the study of doping limits (r²SCAN+rVV10, against HSE06's band edges) gives InSiSe3 [No. 148] a p-type doping limit relative to the valence band maximum of 0.22 eV and an n-type Fermi-level pinning position below the conduction band edge of -0.40 eV. r2SCAN predicts that Ga3Ni4Ce2 [No. 12] has a computed bandgap energy of 0.00 eV. r²SCAN0 gives ordered Ba0.5Sr0.5O [No. 166] a computed minimum direct band gap of 4.98 eV, a D_calc of 5.64 g/cm^3 and a decomposition energy (negative if stable) of 24 meV/atom. the study of adsorption in HSE06 (starting from r²SCAN's structures) gives a Zr3C2(0001) slab [No. 166] a H adsorption energy (HSE06) of -1.33 eV, a Cl adsorption energy (HSE06) of -3.00 eV and a HSE06 adsorption energy of H relative to that of Cl of 1.67 eV. r2SCAN gives CrHfSi [No. 62] an average vacancy-set energy of 2.78 eV. r2SCAN gives a Ti8ScLa7Sb8O48(0001) slab [No. 149] a surface energy of 1.19 J/m2. r2SCAN gives a ZnCd15Mg8S24(010) slab [No. 1] a surface energy of 0.45 J/m2. r2SCAN gives the He interstitial in Ti4HfN4 [No. 87] a single-atom helium binding energy in the host of -3.49 eV, a relaxation volume of one He interstitial of 3.7 Å^3 and a total magnetic moment of the cell with one extra He atom relative to the pristine cell of 0.00 Bohr magnetons. r2SCAN gives a MoNb(310) slab [No. 221] a workfunction of 3.73 eV. HSE06 predicts that SnZnLi2O4 [No. 10] has an enthalpy of formation of -1.77 eV/atom. G0W0@r²SCAN gives Na2HPO3·5H2O [Pmn21] a computed min. direct gap (G0W0, incl. SOC) of 9.08 eV and a computed offset of the smallest direct gap above the band gap in G0W0 with SOC of 0.07 eV. r²SCAN+rVV10 predicts that ZnSmCsTe3 [No. 63] has a D_calc of 5.56 g/cm^3 and a decomposition energy (negative if stable) of -14 meV/atom. In experiments on it, the density is 5.575 g/cm³ (orthorhombic, 153 K, calculated from X-ray cell). r2SCAN predicts that AlFe3Mn4 [No. 71] has a shear modulus G of 70 GPa and a modulus of elasticity of 173 GPa. r2SCAN gives the (331) surface of Ga4As3N [P-43m] a surface energy of 0.73 J/m2. HSE06, as a correction to r²SCAN+rVV10 gives the (01-12) surface of MgSnF6 [R-3] (atoms: as cut) an ionization energy (HSE06) of 12.51 eV and a depth of the HSE06 conduction band minimum below the vacuum level of 4.68 eV. r²SCAN+U predicts that Fe15O16 [No. 1] has a net magnetic moment μ of 0.13 Bohr magnetons per atom. r2SCAN predicts that Cu8PdSc3 [No. 166] has a shear modulus G of 44 GPa and a modulus of elasticity of 119 GPa. r²SCAN+U predicts that VMg3O4 [No. 13] has a highest magnetic moment on any atom of 2.20 Bohr magnetons, a magnetic polarization J of 0.00 T and a ferromagnetic stabilization energy relative to the lowest competing magnetic order of -144 meV per magnetic atom. the study of adsorption in HSE06+D4 (starting from r²SCAN's structures) gives a TaTiLaO6(210) slab [No. 33] (slab: large) an adsorption energy E_ads of CO calculated using HSE06 with the D4 dispersion correction of -0.69 eV. HSE06 gives GaDy3O6 [No. 36] (remark: 4f moments left out) a net magnetic moment μ of 0.00 Bohr magnetons per atom. band alignment in G0W0 (on r²SCAN's bands) gives a K3LaP2O8(10-1) slab [No. 11] an E_vac − E_VBM at the G0W0 level of 7.68 eV and an EA (G0W0) of -0.85 eV. r2SCAN predicts that a Zn3Na2(0001) slab [No. 166] has a surface energy of 0.29 J/m2. r2SCAN gives WHf5Ba24O36 [No. 147] a V/N of 18.2 Å3/atom. r2SCAN predicts that AlCuSiO4 [No. 82] (treated as non-magnetic) has an enthalpy of formation of -2.46 eV/atom. r²SCAN+rVV10, Reuss's bound at 300 K predicts that stannite-type CdCu2GeTe4 has a r2SCAN Reuss-averaged bulk modulus at 300 K of 52.1 GPa. r2SCAN gives Hf6CoN4 [No. 63] a V/N of 13.3 Å3/atom. the study of adsorption in HSE06+D4 (starting from r²SCAN's structures) gives an alpha-V2Zn3O8(010) slab an energy of adsorption of hydrogen from D4-corrected HSE06 of -0.68 eV. r2SCAN predicts that Na3AsSe3 [No. 198] has a shear modulus G of 11 GPa and a modulus of elasticity of 29 GPa. HSE06 gives TiZr3Pb4O12 [No. 6] an enthalpy of formation of -2.49 eV/atom. DD-r²SCANH with spin-orbit coupling predicts that Sn2TiO4 [No. 135] has a lowest direct band-to-band transition energy minus band gap in DD-r2SCANH of 0.03 eV. r2SCAN predicts that a Pt5Rh7(001) slab [No. 12] has a hydrogen adsorption energy calculated with the r²SCAN functional of -0.61 eV, a r2SCAN Ead(CO) of -2.11 eV and a ΔE(H*) − ΔE(CO*) computed with r2SCAN of 1.50 eV. r²SCAN+rVV10 gives TaRu4Ga3 [I4/mmm] a computed bandgap energy of 0.00 eV.